* a free-standing (-111) film of 6 cation layers cut from monoclinic (P21/c) HfO2, bare, doped with 1 Al for Hf and 1 F for O per 44 Å² cell, dopants in the second cation layer: r2SCAN+rVV10 (remark: not checked against measurements) mean Al ECoN 5.1, average Al bond length 1.910 Å, avg. Al partial charge (Bader) 2.52 e, mean number of cations bound to F 3, average F bond length 2.240 Å, avg. F partial charge (Bader) -0.82 e